MEAM (force field) gives Pt5Cu4 in I4/mmm a volume per atom of 13.8 A^3/atom.